DFT results

Task: estimate the r2SCAN+rVV10 result for a surface Ir atom (bonded to 9 Ir, and to 2 C of the adsorbate; 0.2 Å above the adsorbate-free surface's top heavy atom) beside intact adsorbed CoCp2 on clean Ir(111) (coverage 0.98 per nm²) (remark: partly dissociated, with a bond stretched by over 18%; may be in another magnetic state).
Answer: shortest bond length Ir-Ir 2.69 Å, longest bond length Ir-Ir 2.85 Å and bond length Ir-C (to the adsorbate) 2.19 Å